Computed values

Ba3Hf2SnO9 (P-3m1); an optimally tuned hybrid (PBE-based); tuned fraction of short-range exact exchange 24.9 %; spread of the Wannier function used for tuning 1.46 Å²
rhombohedral CaO₃Tc (R3̄c); r²SCAN; theoretical density 5.29 g/cc; cohesive energy per atom 5.78 eV per atom